First-principles data

## Ag2CuAsO4 [P1]
r2SCAN results
energy separation between the two highest valence bands: 0.47 eV

## LiNbO3 [P21/c]
r2SCAN results
energy separation between the two highest valence bands: 0.00 eV

## Sr2ZnAsP [Cmc21]
r2SCAN+rVV10 results
energy separation between the two highest valence bands: 0.08 eV

## C8H6ClNO2 [P2_12_12_1]
r2SCAN+rVV10 results
energy separation between the two highest valence bands: 0.00 eV